Compound, System, Functional, Remark, ω_max(Γ) [cm^-1]
skutterudite Ru4CeP12, 2 GPa, LDA, without LO-TO splitting, 443
anti-NiAs-type NbN, biaxially strained by -0.8% in the (0001) plane, PBE, without LO-TO splitting, 648